DFT results

polar orthorhombic (Pca21) Hf₀.₅Zr₀.₅O₂ with Ti on 9.38% of the cation sites, stress-free, one quasi-random Zr15Hf14Ti3O64 cell by r2SCAN+rVV10 -> Bader charge of Ti (average) 2.36 e, Bader charge of Hf (average) 2.73 e, Bader charge of Zr (average) 2.69 e, Bader charge of O (average) -1.34 e
V_O in a-In-Zn-O (In:Zn = 1:3), mean over 11 sites with 1 In + 3 Zn around the O site, Fermi level at the conduction band minimum, against ½O2 by HSE06 (remark: a learned potential made the glass; not checked against measurements; some of its traps are shallow in r2SCAN, and may ionise in a larger cell) -> energy of formation for charge state 0 3.53 eV
gaseous ReO, name: rhenium monoxide by B2GP-PLYP-D3(BJ)//ωB97X-D3(BJ) (remark: a ground state's spin is unsure; lacks the spin-orbit correction) -> vertical ionization potential 8.70 eV
amorphous In-Ga-Zn-O (In:Ga:Zn = 1:3:6), Ga atom (bonded to 4 O at 1.83 to 1.86 Å), defect-free, quenched sample 4 by LAK on r2SCAN geometries (remark: such values missed their lab check; a learned potential made the glass) -> ⁷¹Ga NMR quadrupolar coupling parameter C_Q 17.8 MHz
one Pd atom on free-standing pristine hexagonal bilayer SiO2, where it lands by r2SCAN+rVV10 (remark: this method missed its lab check) -> vertical distance from the sheet midplane 0.01 Å
gas-phase dissociation c-C4F6⁻ → C4F5⁻ (SMILES F[C]1C(F)=C(F)C1(F)F) + F, parent molecule: hexafluorocyclobutene by ωB97M-V//ωB97X-D3(BJ) (remark: not checked against measurements) -> dissociation energy D_0 3.49 eV
bare NiAl(110), Ti atom (bonded to 4 O, and to Ni of the surface) of intact adsorbed Ti(OMe)4, coverage 1.08 per nm² by RPBE ΔSCF on r2SCAN+rVV10 geometries (remark: its lab check passed, but had no case like this; its calibration, in a metal, may not carry over; less sure for a transition metal in a compound) -> Ti 2p3/2 core-level binding energy (CLBE, Fermi-level reference, aligned to one measured peak) 455.43 eV
the second intermediate in the aqueous cleavage of the Si-N bond of Si(NH2)(OH)2-NHSiH3 (a cluster model of silicon nitride) by acid hydrolysis with H3O⁺, 3 further explicit waters, etchant at 1 mol/L, associative path; at this point: adduct by ωB97M-V/SMD//B3LYP-D4 -> WBI of the Si–N bond to the leaving group 0.71, q_IAO(central Si) 1.81 e, intrinsic atomic orbital (IAO) charge of the departing nitrogen -1.18 e
Ti solute at the Σ5(310)[001] STGB in fcc Al, one solute atom per 1.01 nm² by r²SCAN (remark: not checked against measurements; may depend on the cell's size) -> surface segregation energy from a substitutional site in bulk Al, solute at its most stable site on either fracture surface (negative if bound) -0.06 eV
the third intermediate in the aqueous cleavage of the Si-Si bond of Si(OH)3-SiH3 (a cluster model of silicon) by water, 2 further explicit waters, in pure water, associative path; at this point: with the bond broken and a new group on the center by ωB97M-V/SMD//B3LYP-D4 (remark: a structure keeps a stray imaginary mode) -> q_IAO(central Si) 1.97 e, intrinsic atomic orbital (IAO) charge of the departing silicon -0.23 e
an In dangling bond (backed by two As and one O) with added Cl near the interface of HfO2 on In-terminated InAs(001), 0.2 Å into the InAs from interface 1, the upper cation-terminated (001) face of InAs against HfO2 by HISS (remark: one site in one model; shallow levels aren't counted; a lower structure may be missing; the passivant also bonds to other atoms) -> sole stable charge state within the InAs band gap 0.00 e
Mg solute at the Σ3 (112)[11̄0] STGB in fcc Cu, one solute atom per 0.63 nm² by r²SCAN (remark: only its sign was checked against measurements) -> effect of solute on work of separation, per solute atom, Rice-Wang (positive = cohesion-enhancing, negative = embrittling), ground-state solute site on either fracture surface -0.43 eV, ΔW_sep per unit area with the solute on its preferred fracture surface, at the most stable site -0.11 J m⁻²
(101̄0)-plane 180° domain wall of wz-AlN, the zigzag inversion boundary IDB* by r²SCAN (remark: not checked against measurements) -> DW energy 244.6 mJ/m², barrier to domain-wall propagation by one step, whole wall moving together 535.1 mJ/m², polarisation change across the domain wall 269.3 μC/cm²
Rh/Rh(111), single adatom at an A-type step with alternating Rh and Co edge atoms by PBEsol (remark: the same calculation in r2SCAN+rVV10 missed its lab check on barriers; the added element's arrangement is assumed) -> hopping activation energy on the upper side of the step, on the terrace 0.216 eV, edge-diffusion activation barrier at the lower step edge (hop mechanism) 0.872 eV, E_a for step descent by hopping (initial state at the upper step edge) 0.644 eV, saddle-point energy for hopping down the step relative to the terrace-diffusion saddle point 0.307 eV, step-edge exchange barrier for downward transport, referenced to the adatom at the upper edge 0.211 eV, Schwoebel barrier for exchange at the step edge (descent saddle less terrace saddle) -0.126 eV
XeF₂ on the silanol-free α-quartz SiO₂(0001) surface terminated by Si–O–Si bridges, coverage 0.70 per nm², intact by r2SCAN+rVV10 -> surface deformation energy 0.01 eV, adsorbate strain energy (distortion/interaction analysis) 0.00 eV, adsorbate-slab interaction energy, excluding deformation energies -0.35 eV, nonlocal correlation contribution to the adsorption energy (dispersion) -0.19 eV, ΔE_ZPE on adsorption 0.01 eV, top harmonic vibrational wavenumber of the adsorbate 537 cm^-1
SiO₂/Si₀.₅Ge₀.₅(001) interface with the Si₀.₅Ge₀.₅ strained to Si, Si dangling bond (backed by two Si and one Ge, a centre of the Pb family) near the interface, 0.9 Å into the Si0.5Ge0.5 from interface 1, total charge 0, reaction: Si• + H2 → Si-H + H by HSE06 + transition-state theory with a kT/h prefactor (remark: one path at one site in one model; the released atom ends up bonded, not free; the reactants have a lower arrangement; this method missed its lab check) -> log10 of the ZPE-corrected forward rate constant in s⁻¹ at 125 °C 0.3, log10 of the ZPE-corrected forward rate constant in s⁻¹ at 400 °C 5.7
Cl on O's site in amorphous In-Ga-Zn oxide (In:Ga:Zn = 2:1:2), mean over sites by HSE06 (remark: a learned potential made the glass; not checked against measurements) -> V_O filling energy per ½Cl₂ (charge 0 vacant, +1 occupied, ε_F at the CBM, negative if energy is released) -1.61 eV, V_O filling energy per ½Cl₂ (charge +2 vacant, +1 occupied, ε_F at the CBM, negative if energy is released) -1.84 eV
Ni3Si (space group Pm-3m), interstitial Si, Si-Ni dumbbell on Ni's site, oriented about ⟨100⟩ by PBEsol + dilute-defect thermodynamics with r2SCAN vibrations (remark: not checked against measurements; uses lower magnetic states in which it wasn't relaxed) -> log10 of the equilibrium defect concentration per lattice site at 400 °C in the stoichiometric crystal -29.5, lg c_d at thermal equilibrium, 400 °C, +0.2 at.% Ni off stoichiometry, c_d per lattice site -33.8, lg c_d at thermal equilibrium, 400 °C, +0.2 at.% Si off stoichiometry, c_d per lattice site -25.2
amorphous InGaZnO4 of low density (5.53 g/cm³), hydroxyl's O at interstitial H (charge -1; with two electrons trapped on metals) by r2SCAN ΔSCF (remark: a learned potential made the glass; some sites may ionize in a larger cell; some sites aren't minima in HSE06; most sites include a lasting rearrangement of the glass; most sites are probably less stable than at charge +1) -> 1σ spread of the O 1s core-level binding-energy shift over 32 sites 0.63 eV
Cl at the Rh(111)/TiN(111) coincidence interface with N-terminated TiN, one solute atom per 1.00 nm², matched at 16:13 surface cells, rotated by 13.9°, TiN strained by -0.4% and -0.4% by r²SCAN (remark: not checked against measurements; an idealized interface, with no sites tried inside the TiN) -> lowest segregation energy, referenced to a substitutional site in bulk Rh (negative values favour segregation) -1.48 eV
bare Ru(0001), tetrakis(dimethylamido)hafnium adsorbed on a full inhibitor layer of (dimethylamino)trimethylsilane (bound by SiMe3(NMe2) → SiC5H14N* + ½ H2; 1.9 per nm²), 1.57 nm² cell, gas at 10 Pa by transition-state theory on r2SCAN+rVV10 (remark: not checked against measurements; with estimated vibrations) -> common logarithm of the fraction of sites occupied by the intact molecule at equilibrium at 250 °C, disregarding reactions -9.3
single Al atom on free-standing monolayer 1H-MoSe₂ with a V_MoSe3 vacancy complex (one Mo and three neighbouring Se, cut from the upper face) by r2SCAN+rVV10 (remark: not checked against measurements; leaving the opening costs more) -> activation energy for passing through the sheet from above, starting from the landing site 0.40 eV, ΔE‡ for upward passage through the sheet, relative to the landing site on the lower face 0.02 eV
surface reaction H₂* + Cl* → HCl* + H* on the Al/Sc-terminated Al₃Sc(111) surface by rev-vdW-DF2 (remark: this method missed its lab check) -> activation energy relative to the separately adsorbed reactants 1.35 eV
gaseous SnF3(NH2), name: amidotrifluorotin by ωB97M-V//ωB97X-D3(BJ) -> N 2p character of the orbital vacated on vertical ionization 87 %, F 2p character of the orbital vacated on vertical ionization 5 %, root-mean-square radius of the orbital emptied on vertical ionisation 1.2 Å